Simulation summary

Y4Co2Sn5 (C2/m)
functional: hybrid DFT (HSE06)
volume per atom: 23.0 A^3/atom

HfTiMoPd (P4mm, No. 99)
functional: SCAN
volume per atom: 16.6 A^3/atom

Ru2NiAl2 (I4mm, No. 107)
functional: WC
average DOS within approximately ±0.2 eV of the Fermi level: 1.104 states/eV per atom

Sr2PtAl (R3m), +1.2% biaxial strain in the (0001) plane
functional: DFT (r2SCAN)
unit-cell parameter a: 4.387 Å
cell parameter along the c axis: 24.88 Å
density: 4.773 g/cm3
mean distance to the closest neighbouring atom: 2.921 Å
shortest Al–X distance (X in the first shell): 2.533 Å
largest Al–ligand distance in the first coordination shell: 2.533 Å

IrPd3Ge4 (Pm, No. 6)
functional: SevenNet-l3i5 (machine-learned potential)
volume per atom: 16.5 A^3/atom

MgGaInSe2STe (P1, No. 1)
functional: DFT (PBEsol)
harmonic mean of the directional hole effective masses: 0.275 m_0

C6H6N2O2Te (P-1, No. 2), P = 1 GPa
functional: rVV10
calculated lowest direct bandgap: 1.952 eV

eta-AuSn4 (Ccce, No. 68), +2.4% [100] uniaxial strain
functional: DFT (LDA)
average DOS within approximately ±0.2 eV of the Fermi level: 0.459 states/eV per atom